DFT results

hybrid DFT (HSE06) gives trigonal NaCaBiBr6 (#163) a theoretical E_gap of 4.50 eV.
r2SCAN shifted to the HSE06 gap predicts that Pb4LuSb3O13 (R3m) has a refractive index at 589 nm (E ⊥ c) of 2.26 and a n_c(589 nm) of 2.28.
r2SCAN+rVV10 shifted to the HSE06 gap gives LiZnPSe4 (I-4) a refractive index at 589 nm (E ⊥ c) of 2.58 and a n_c(589 nm) of 2.46.
DFT (r2SCAN) gives orthorhombic La2PdPt2 (#71) a mean ε2 over 800–2500 nm (interband only, no Drude term) of 23.
DFT (r2SCAN) gives monoclinic LiAl(SO4)2 (#12) a valence-band separation E_v1 − E_v2 of 0.35 eV.
DFT (r2SCAN) predicts that hexagonal La3Ni2PtZn3 (#189) has a CIELAB lightness of 79, an a* (CIELAB colour) of 1, a CIE 1976 b* coordinate of -1 and a CIELAB chroma of 1.
DFT (r2SCAN) predicts that triclinic CuGa2SeS3 (#1) has a minimum copper–sulfur bond distance d_min of 2.27 Å, a minimum gallium–sulfur bond distance d_min of 2.28 Å and a minimum copper–selenium bond distance d_min of 2.40 Å.
DFT (r2SCAN) predicts that tetragonal BaAg2As2 (#123) has a ΔH_f of -0.54 eV atom⁻¹.